{"compound": "InAlBi2", "space_group": "I-42d", "system": "(110) surface, 7.0 Å film", "method": "PET-OMAD-S (machine-learned potential)", "surface energy [J/m²]": 0.37}
{"compound": "BaZnIn", "space_group": "C2/m", "system": "neutral Zn interstitial, 24-atom cell", "method": "DFT-r2SCAN", "maximum displacement of a host atom from its unrelaxed position [Å]": 0.990}